Simulation summary

At the r2SCAN level, IrPt3 (P4/nmm) shows a d_NN(Ir–Ir) of 2.66 Å and a d_NN(Pt–Pt) of 2.76 Å. According to r²SCAN+rVV10, CaMgBr4 (P2/m) has a Mg–Br nearest-neighbor distance of 2.68 Å and a Ca–Br nearest-neighbor distance of 2.86 Å. At the r2SCAN level, Sc3InC2 (P63/mmc) shows a Sc–C nearest-neighbor distance of 2.20 Å and a d_NN(In–In) of 3.36 Å. According to r2SCAN, Y2Pd3AlGe4 (P-4m2) has a Pd–Ge nearest-neighbor distance of 2.43 Å, an Al–Ge nearest-neighbor distance of 2.58 Å and an Y–Ge nearest-neighbor distance of 3.07 Å. At the r2SCAN level, Y3Ag2Al7 (R-3m) shows an Ag–Al nearest-neighbor distance of 2.68 Å, a d_NN(Al–Al) of 2.71 Å, an Y–Al nearest-neighbor distance of 3.17 Å and an Y–Ag nearest-neighbor distance of 3.20 Å. At the r2SCAN level, PbTe5O11 (C2/c) shows a Te–O nearest-neighbor distance of 1.84 Å and a Pb–O nearest-neighbor distance of 2.45 Å. At the r²SCAN+U level, BiMgCoO5 (P21/c) shows a Co–O nearest-neighbor distance of 1.85 Å, a Mg–O nearest-neighbor distance of 1.98 Å and a Bi–O nearest-neighbor distance of 2.06 Å. According to r2SCAN, AcMgIO6 (P312) has an I–O nearest-neighbor distance of 1.88 Å, a Mg–O nearest-neighbor distance of 2.07 Å and an Ac–O nearest-neighbor distance of 2.53 Å. According to r2SCAN, YAg8Ga4 (I4/mmm) has a d_NN(Ga–Ga) of 2.65 Å, an Ag–Ga nearest-neighbor distance of 2.69 Å and an Y–Ag nearest-neighbor distance of 3.23 Å. According to r2SCAN, CuZrTiS4 (Imma) has a Cu–S nearest-neighbor distance of 2.27 Å, a Ti–S nearest-neighbor distance of 2.48 Å and a Zr–S nearest-neighbor distance of 2.56 Å. According to r2SCAN, SrGa3Sn (Imm2) has a d_NN(Ga–Ga) of 2.58 Å, a Ga–Sn nearest-neighbor distance of 2.69 Å and a Sr–Ga nearest-neighbor distance of 3.37 Å. According to r²SCAN+rVV10, Ba3GeN (C2/m) has a d_NN(Ge–Ge) of 2.56 Å and a Ba–N nearest-neighbor distance of 2.64 Å. According to r²SCAN+rVV10, CaIn2Bi (I-4m2) has a Ca–In nearest-neighbor distance of 3.34 Å and an In–Bi nearest-neighbor distance of 3.34 Å. According to r2SCAN, TaNbSn (I4mm) has a Ta–Nb nearest-neighbor distance of 2.87 Å and a Nb–Sn nearest-neighbor distance of 2.96 Å. According to r²SCAN+U, RbK2UCl6 (R3) has a U–Cl nearest-neighbor distance of 2.78 Å, a K–Cl nearest-neighbor distance of 3.08 Å and a Rb–Cl nearest-neighbor distance of 3.21 Å. According to r2SCAN, Pd8SiAs2 (C2/m) has a Pd–As nearest-neighbor distance of 2.42 Å and a Pd–Si nearest-neighbor distance of 2.47 Å.